Calculated properties

MoAl$_{3}$ (space group I4/mmm, #139) by PET-MAD-S 1.6 (machine-learned potential) -> lowest optical phonon frequency at Γ (imaginary shown as negative) 195.4 1/cm
InTe (space group P6$_{3}$/mmc, #194), -2.4% biaxial strain in the (0001) plane by PBE+D3(BJ) -> lowest optical phonon frequency at Γ (imaginary shown as negative) 17.65 1/cm
Pd5CaSe (space group P4/mmm) by MACE-MPA-0 (machine-learned potential) -> lowest optical phonon frequency at Γ (imaginary shown as negative) 77.12 1/cm
beta-InSe, -4.5% biaxial strain in the (0001) plane by LDA -> lowest optical phonon frequency at Γ (imaginary shown as negative) 16.70 1/cm
Rb$_{2}$CaH$_{2}$Cl$_{2}$ (space group P4/mmm, #123), on the lattice of K2CaH2Cl2 by PBE+D3(BJ) -> lowest optical phonon frequency at Γ (imaginary shown as negative) 42.67 1/cm
ordered LiCd$_{0.5}$Zn$_{0.5}$P (space group R3m, #160), +2% biaxial strain in the (0001) plane, other dimensions held by PBEsol -> lowest optical phonon frequency at Γ (imaginary shown as negative) 76.11 1/cm
wurtzite AlAs (space group P6$_{3}$mc, #186) by PBEsol -> lowest optical phonon frequency at Γ (imaginary shown as negative) 67.04 1/cm, direction-averaged optical dielectric constant 9.530 [lab value: AlAs (F-43m): electronic permittivity = 8.16 (300 K)]
ordered Ge$_{0.75}$Sn$_{0.25}$ (space group P3m1, #156) by GFN1-xTB (tight binding) -> lowest optical phonon frequency at Γ (imaginary shown as negative) 28.98 1/cm
YSc2N3 (space group P-3m1) by MACE-MPA-0+D3(BJ) (machine-learned potential) -> lowest optical phonon frequency at Γ (imaginary shown as negative) 155.1 1/cm
Sr$_{2}$SnTiO$_{6}$ (space group P4mm, #99) by PBE -> lowest optical phonon frequency at Γ (imaginary shown as negative) -104.9 1/cm, direction-averaged optical dielectric constant 4.731, directionally averaged long-wavelength refractive index 2.175, birefringence (n$_{e}$ − n$_{o}$) -0.049
ordered Zn$_{2}$Ge$_{0.5}$Si$_{0.5}$O$_{4}$ (space group P3m1, #156) by rigid-ion Morse (force field) -> lowest optical phonon frequency at Γ (imaginary shown as negative) 48.53 1/cm
PbSi$_{3}$C$_{2}$Ge$_{2}$ (space group Cm, #8) by PET-OMAD-S (machine-learned potential) -> lowest optical phonon frequency at Γ (imaginary shown as negative) -53.23 1/cm
NbTaN2 (space group P-3m1) by r2SCAN -> lowest optical phonon frequency at Γ (imaginary shown as negative) 174.3 1/cm
InZnAs (space group F$\bar{4}$3m, #216) by PBE+D3(BJ) -> lowest optical phonon frequency at Γ (imaginary shown as negative) 107.2 1/cm
Ta2CS (space group R-3m) by PBE -> lowest optical phonon frequency at Γ (imaginary shown as negative) 150.1 1/cm
Pt$_{3}$Zn$_{3}$Sn$_{2}$ (space group Pmm2, #25) by PET-MAD-S 1.6 (machine-learned potential) -> lowest optical phonon frequency at Γ (imaginary shown as negative) 32.89 1/cm
Na2CsScF6 (space group I4/m, no. 87) by PET-MAD-S 1.6+D3(BJ) (machine-learned potential) -> lowest optical phonon frequency at Γ (imaginary shown as negative) -143.5 1/cm
ordered Sn$_{0.5}$Ge$_{0.5}$S (space group R$\bar{3}$m, #166) by PET-MAD-S 1.6 (machine-learned potential) -> lowest optical phonon frequency at Γ (imaginary shown as negative) -107.4 1/cm
TiAgCu$_{2}$ (space group Fm$\bar{3}$m, #225) by EAM (force field) -> lowest optical phonon frequency at Γ (imaginary shown as negative) 159.9 1/cm
1T-SnSe$_{2}$, -1.5% biaxial strain in the (0001) plane by PBE+D3(BJ) -> lowest optical phonon frequency at Γ (imaginary shown as negative) 121.9 1/cm
Zn$_{2}$HfGeO$_{6}$ (space group R3, #146) by PBEsol -> lowest optical phonon frequency at Γ (imaginary shown as negative) 79.83 1/cm
GaAlP2 (space group P-4m2), -1.5% uniaxial strain along [100] by PBEsol -> lowest optical phonon frequency at Γ (imaginary shown as negative) 114.7 1/cm, direction-averaged optical dielectric constant 9.434
SrSi$_{6}$N$_{8}$ (space group Imm2, #44) by PBEsol -> lowest optical phonon frequency at Γ (imaginary shown as negative) 76.70 1/cm, direction-averaged optical dielectric constant 4.673, directionally averaged long-wavelength refractive index 2.162
ordered Cd$_{0.25}$Zn$_{0.75}$Se$_{0.75}$Te$_{0.25}$ (space group Pmm2, #25) by PET-OMAD-S+D3(BJ) (machine-learned potential) -> lowest optical phonon frequency at Γ (imaginary shown as negative) 42.61 1/cm